Computed values

a-InGaZnO4, O atom (neighbours Ga at 1.86 Å (which has 4 O), In at 2.15 Å (6 O), In at 2.16 Å (5 O); 2.57 Å from the defect) at interstitial H (charge -1; as H on metal; nearest metals Zn at 1.7 Å, Ga at 1.7 Å, Ga at 3.1 Å, In at 3.4 Å and In at 3.4 Å) by HSE06 on r2SCAN geometries (remark: such values missed their lab check; a learned potential made the glass; usually not the lowest form at this charge; includes a lasting rearrangement of the glass) -> quadrupole coupling C_Q of ¹⁷O 3.97 MHz, field-gradient asymmetry η 0.45